Calculated properties

Task: estimate the r²SCAN result for the (Cl_{C}–O_{i}) defect complex in 4H-silicon carbide (4H polytype, charge +3, C1 symmetry, atom: the defect's O, with 1 C and 1 Si as neighbours) (remark: the structure may be metastable in r2SCAN).
Answer: ∠C–O–Si 126 degrees